Simulation summary

Q: What does ωB97M-V//r2SCAN+rVV10 give for the reaction O-H* + Ru(dmbd)(CO)3 → O-Ru(CO)3(dmbd·H)* (Ru(dmbd)(CO)3 = tricarbonyl(2,3-dimethylbutadiene)ruthenium) at a full inhibitor layer of trimethoxy(propyl)silane (bound by Si(nPr)(OMe)3 + H* → SiC5H13O2* + CH4O; 2.8 per nm²), less one molecule per cell, on amorphous SiO2 with 4.1 OH/nm² (slab cell with a surface area of 1.45 nm²) (remark: not checked against measurements; an unconfirmed saddle; one patch of a glass that a learned potential made; the slab has a lower form)?
A: The ΔETS (vs. separated reactants) is 1.13 eV and the ETS − EIS, with the adsorbed state as initial state (IS) is 2.06 eV.